Computed values

compound, symmetry, case, functional, remark, result
InGa3Te3Se, P3m1, -0.75% (0001) biaxial strain, HSE06+D3, -, theoretical band gap E_g 1.24 eV
VMo3N4, P-6m2, -, rev-vdW-DF2, -, volume 9.7 Å^3/atom
TaZr2, P6/mmm, -, r2SCAN+SOC, -, DOS within ~0.2 eV of E_F 1.202 states/eV per atom
SnHfO3, Pm-3m, -, r²SCAN, doubtful: two programs disagree under PBEsol, ΔE (vs. R3m phase) 167.6 meV per atom
HfZrTiS6, Cm, under uniaxial strain of +1.2% in the [010] direction, r2SCAN+D3(BJ), -, softest optical mode frequency at q = 0 (negative if unstable) 33.83 cm^-1
Hf3S2Se2Te2, C2/m, -, r2SCAN+D3(BJ), -, average distance from Hf to its 6 nearest neighbors 2.697 Å
Ba4SeTe3, Cmmm, +1.6% (001) biaxial strain, GGA-PBEsol, -, strain energy E_s 3.878 meV per atom; mean in-plane stress (negative in compression) 0.947 GPa
Cd2Zn3S4Se, R3m, -, r2SCAN+SOC, -, theoretical band gap E_g 1.75 eV
Ga5As4Sb, I-4m2, -, HSE12, -, theoretical minimum direct band gap 1.303 eV
Hf2GeN, P63/mmc, fixed Ti2GeN cell, r²SCAN, -, bulk resistivity at room temperature 11.6 μΩ cm
Pb3STe2, P-3m1, -, HSE, -, length of lattice vector a 7.750 Å; unit cell dimension b 4.475 Å; c lattice constant 10.97 Å; mass density 7.936 g/cm^3; mean NN distance 3.132 Å; average distance from S to its 6 nearest neighbors 3.032 Å
HgZn4Te5, R3m, "+3% uniaxial strain along [1-100], other dimensions held", r²SCAN, -, softest optical mode frequency at q = 0 (negative if unstable) 21.72 cm^-1
Sc2InAlN4, C2/m, under uniaxial strain of -0.8% in the [100] direction, optB88-vdW, -, theoretical minimum direct band gap 1.894 eV
CaYZn, I4mm, -, HSE, -, bulk modulus B 36 GPa
NaLi2YSb2, P-3m1, -, HSE, -, volume 22.6 Å^3/atom
GeSi5C2, Amm2, pressurized to 1.5 GPa, HSE, -, softest optical mode frequency at q = 0 (negative if unstable) 86.03 cm^-1
SnGe2C, R3m, -, vdW-DF-cx, -, formation energy per atom 0.47 eV atom⁻¹
Zr2N, P-3m1, -, HSE, doubtful: it includes the strain energy of another functional's geometry, formation energy per atom -1.30 eV atom⁻¹
SnSi4O9, C2, -, r²SCAN, -, mass density 3.987 g/cm^3; mean NN distance 1.675 Å; length of lattice vector a 7.080 Å; unit cell dimension b 11.11 Å; c lattice constant 4.349 Å; conventional unit cell angle β 114.1 deg
WRu2Ge, P4/mmm, -, GGA-PBEsol, -, elastic stiffness coefficient c13 232.4 GPa; elastic stiffness coefficient c33 383.1 GPa; elastic stiffness coefficient c44 120.9 GPa; intraband plasma frequency ω_p (isotropic average) 6.353 eV; intraband plasma energy for polarisation parallel to the basal plane 6.872 eV; ω_p ∥ c 5.160 eV
Ga2Al3P5, R3m, -, SG4, -, volume 20.2 Å^3/atom
PtPdTe4, P-3m1, -, PET-OMat-S (machine-learned potential), -, Voigt–Reuss–Hill shear modulus 26.06 GPa; Young's modulus (Voigt–Reuss–Hill average) 67.29 GPa; elastic stiffness coefficient c11 123.8 GPa; elastic stiffness coefficient c12 44.11 GPa; elastic stiffness coefficient c13 34.62 GPa; elastic stiffness coefficient c33 53.95 GPa
Ti2LiAl3, Cmmm, fixed Ti2ZnAl3 cell, MS-B86bl, -, DOS within ~0.2 eV of E_F 0.495 states/eV per atom
Rb3Li2I5, Immm, -, r2SCAN+D3(BJ), -, average high-frequency dielectric constant 3.090; orientationally averaged refractive index in the long-wavelength limit 1.758